MS-PBEl run on Ti2SiN (R-3m) finished: density of states within about 0.2 eV of the Fermi level = 0.657 states/eV per atom, mean Fermi velocity = 4.129 10⁵ m/s
r²SCAN run on Ta2Ti3N5 (P-6m2), on the lattice of Ta2W3N5 (remark: doubtful: two programs disagree under PBEsol) finished: density of states within about 0.2 eV of the Fermi level = 0.276 states/eV per atom